DFT results

optB86b-vdW+SOC gives F6FrOs (space group R-3m, no. 166) (-2% biaxial strain in the (10-10) plane) a largest atomic spin magnetic moment of 2.027 μ_B and a magnitude of the largest atomic orbital magnetic moment of 0.149 μ_B.
PET-MAD-S 1.6 (machine-learned potential) predicts that GaSi2Y2 (space group Immm, no. 71) has a bulk modulus B_0 of 70 GPa.